DFT results

formula	space group	case	method	remark	result
ordered Cd₀.₇₅Zn₀.₂₅O	Pmn2₁, orthorhombic	-	r²SCAN+rVV10	-	bulk modulus 120 GPa
RbTaNb₂O₈	P2/c, monoclinic	-	r²SCAN+rVV10	-	net magnetization 0.00 Bohr magnetons per atom
NbMoSe	P4/nmm, tetragonal	-	r²SCAN+rVV10	-	heat of formation -0.47 eV atom⁻¹
TiPd3	P63/mmc	-	DFT (r2SCAN)	-	G-modulus 65 GPa; tensile modulus 175 GPa
WB₂S₄	P3m1, trigonal	(011̄6) facet	r²SCAN+rVV10	may be polar	surface energy γ 0.92 J/m^2
MgNi₂₆Pd₂In₈Ga₃N₈	Pm, monoclinic	(001) facet, nonmagnetic calculation	DFT (r2SCAN)	-	surface energy γ 1.07 J/m^2
ScTiN2	P63/mmc	-	DFT (r2SCAN)	-	heat of formation -1.97 eV atom⁻¹
HgIn₄As₄Se	R3m, rhombohedral	-	r²SCAN+rVV10	-	volumetric mass density 6.08 g/cc; energy relative to competing phases 10 meV atom⁻¹; cohesive energy 2.96 eV atom⁻¹
IrP₃O₉	Cc, monoclinic	-	hybrid DFT (HSE06)	-	theoretical band gap 4.30 eV
Zr₂WRe₃	R3̄, rhombohedral	(202̄5) facet	DFT (r2SCAN)	-	surface energy γ 3.11 J/m^2
RbCa₃FeTa₃O₁₃	P2₁, monoclinic	-	hybrid DFT (HSE06)	-	theoretical band gap 1.80 eV
Y₃InN	Pm3̄m, cubic	(211) facet	DFT (r2SCAN)	-	surface energy γ 1.44 J/m^2
Rb₁₇CuC₁₈O₁₈N₁₈	C2, monoclinic	(001) facet	DFT (r2SCAN)	may be polar	surface energy γ 0.38 J/m^2
Sc₂AsS	I4₁/amd, tetragonal	-	DFT (r2SCAN)	-	bulk modulus 97 GPa
ordered LaSe₀.₅S₀.₅	R3̄m, rhombohedral	-	DFT (r2SCAN)	-	volumetric mass density 5.98 g/cc; energy relative to competing phases -3 meV atom⁻¹; cohesive energy 5.68 eV atom⁻¹; DOS(E_F) 0.48 per eV per atom
ordered Rb₀.₅Na₀.₂₅Li₀.₂₅YbI₃	C2/m, monoclinic	-	r²SCAN+rVV10	-	net magnetization 0.00 Bohr magnetons per atom
Zr₂O₂SeS	P4/nmm, tetragonal	-	r²SCAN+rVV10	-	volumetric mass density 6.09 g/cc; cohesive energy 6.65 eV atom⁻¹
Ta4RePt2	P4/nmm	-	DFT (r2SCAN)	-	net magnetization 0.00 Bohr magnetons per atom
ZnInSbTe	Pmn2₁, orthorhombic	-	hybrid DFT (HSE06)	-	theoretical band gap 1.06 eV
Mg3ZnO4	P63mc	-	hybrid DFT (HSE06)	-	theoretical band gap 4.50 eV
LiY₂CuSe₄	P2₁/c, monoclinic	(110) facet	DFT (r2SCAN)	-	surface energy γ 0.53 J/m^2
ThCo4Pb	I-4m2	-	DFT (r2SCAN)	-	maximum local magnetic moment 1.75 μ_B; μ_0M_s 0.72 T; absolute DOS spin polarization at E_F 66 %
RhTi₃V₄S₁₄	P1, triclinic	-	DFT (r2SCAN)	-	G-modulus 35 GPa; tensile modulus 86 GPa
La2Zr2O7	Fd-3m	interstitial He	BEEF-vdW	-	ΔM_tot of the cell on adding one He atom 0.00 μ_B